DFT results

crystal; symmetry; functional; atomic volume [A^3/atom]
lithium scandium neptunium sulfide Li₂Sc₂NpS₆; C2/m, #12; r2SCAN; 20.8